DFT results

r²SCAN run on SnGeSi2O8 (C2), -0.8% uniaxial strain along [100] finished: maximum distance from Si to its first-shell neighbors = 1.627 Å
GGA-PBE run on Ni4Si3Ge (Pm), +1% uniaxial strain along [100] finished: maximum distance from Si to its first-shell neighbors = 2.748 Å, mean transverse strain ε_trans = -0.293 %
GGA-PBE run on GeN2OSi (Cm, monoclinic), uniaxial strain ∥ [010]: +3% finished: maximum distance from Si to its first-shell neighbors = 1.758 Å, mean transverse strain ε_trans = -0.724 %
r²SCAN run on GeSi11 (Cm, monoclinic), (001) biaxial strain, ε = -1.6% finished: maximum distance from Si to its first-shell neighbors = 2.385 Å, strain component in the direction normal to (001) = 0.985 %
r²SCAN run on Si2GeO6 (C222), -2% biaxial strain in the (010) plane finished: maximum distance from Si to its first-shell neighbors = 1.609 Å, strain component in the direction normal to (010) = 2.436 %
GGA-PBEsol run on ordered Ge0.5Si0.5O2 (P2_1, monoclinic) finished: maximum distance from Si to its first-shell neighbors = 1.631 Å
GGA-PBE run on Ni4SiTb (Cmmm, orthorhombic), (001) biaxial strain, ε = +0.5% finished: maximum distance from Si to its first-shell neighbors = 2.418 Å, strain component in the direction normal to (001) = -0.361 %
GGA-PBEsol run on ordered Hf0.5Ti0.5Si2 (Amm2, orthorhombic), uniaxial strain ∥ [100]: +2.4% finished: maximum distance from Si to its first-shell neighbors = 2.773 Å, mean transverse strain ε_trans = -0.632 %
GGA-PBEsol run on Si4C3Ge (Cm), -1% uniaxial strain along [001] finished: maximum distance from Si to its first-shell neighbors = 2.004 Å, mean transverse strain ε_trans = 0.246 %
DFT-LDA run on Ge3Si2Sn (Imm2, orthorhombic), uniaxial strain ∥ [010]: -3% finished: maximum distance from Si to its first-shell neighbors = 2.406 Å, mean transverse strain ε_trans = 0.635 %
r²SCAN run on W2GeSi3 (Pm), +1.5% uniaxial strain along [001] finished: maximum distance from Si to its first-shell neighbors = 2.742 Å, mean transverse strain ε_trans = -0.212 %
GGA-PBEsol run on Sn2Ge3SiN8 (C2/m), +1.6% uniaxial strain along [100] finished: maximum distance from Si to its first-shell neighbors = 1.980 Å, mean transverse strain ε_trans = -0.322 %
GGA-PBEsol run on O6Si2Ti (C222, orthorhombic), 4 GPa finished: maximum distance from Si to its first-shell neighbors = 1.617 Å, (V − V0)/V0 = -3.500 %
r²SCAN run on C2Ge2Si3Sn (Cmm2, orthorhombic), 2.5 GPa finished: maximum distance from Si to its first-shell neighbors = 1.910 Å, (V − V0)/V0 = -2.151 %
GGA-PBEsol run on orthorhombic magnesium silicon nitride (Pna2_1, orthorhombic) finished: maximum distance from Si to its first-shell neighbors = 1.762 Å
r²SCAN run on GeSiSn (Pmm2, orthorhombic), uniaxial strain ∥ [001]: -1.5% finished: maximum distance from Si to its first-shell neighbors = 2.581 Å, mean transverse strain ε_trans = 0.442 %
r²SCAN run on IrPdSi4Ti2 (Pm, monoclinic), (001) biaxial strain, ε = +3% finished: maximum distance from Si to its first-shell neighbors = 2.834 Å, strain component in the direction normal to (001) = -4.102 %
GGA-PBEsol run on GeN8Si2Sn3 (Imm2, orthorhombic), (010) biaxial strain, ε = -2.4% finished: maximum distance from Si to its first-shell neighbors = 2.015 Å, strain component in the direction normal to (010) = 1.386 %
GGA-PBEsol run on ordered Sn0.125Si0.875 (Pm, monoclinic), (001) biaxial strain, ε = -0.5% finished: maximum distance from Si to its first-shell neighbors = 2.560 Å, strain component in the direction normal to (001) = 0.286 %
GGA-PBEsol run on GeSi2 (Imm2, orthorhombic), 1 GPa finished: maximum distance from Si to its first-shell neighbors = 2.399 Å, (V − V0)/V0 = -1.128 %
GGA-PBEsol run on Ti4Si3Ge (Pmmm) finished: maximum distance from Si to its first-shell neighbors = 2.862 Å
r²SCAN run on C5Ge2Si4Sn3 (Cm, monoclinic), 3 GPa finished: maximum distance from Si to its first-shell neighbors = 1.981 Å, (V − V0)/V0 = -2.587 %
GGA-PBEsol run on CoHf6Ni3Si6 (Cm, monoclinic), (001) biaxial strain, ε = -1.5% finished: maximum distance from Si to its first-shell neighbors = 2.835 Å, strain component in the direction normal to (001) = 1.117 %
GGA-PBE run on ordered Mo5Ge1.5Si1.5 (Fmm2, orthorhombic), uniaxial strain ∥ [100]: -1.2% finished: maximum distance from Si to its first-shell neighbors = 2.797 Å, mean transverse strain ε_trans = 0.307 %